First-principles data

[r2SCAN molecular dynamics] rearranged amorphous Al2O3 with OH, then modified by replacing OH with Cl (5.4 per nm²), recoil ejection of AlCl2 from the surface, 23.68 eV center-of-mass recoil of AlCl2 along the outward normal, with its Al atom 1.77 Å below the highest atom and 2 Al-O bonds to the substrate, cell area 1.11 nm², T = 0 K, one trajectory (remark: a learned potential made the glass): restoring force on the AlCl2 group at t = 61.57 fs = 3.20 eV/Å, restoring force on the AlCl2 group at t = 72.07 fs = 1.88 eV/Å, restoring force on the AlCl2 group at t = 82.57 fs = 0.89 eV/Å, restoring force on the AlCl2 group at t = 94.57 fs = 0.37 eV/Å